Formula & Functional & Shear modulus of elasticity [GPa] & E [GPa] \\
\hline
sigma-phase Nb$_{2}$Pt & r2SCAN & 107 & 277 \\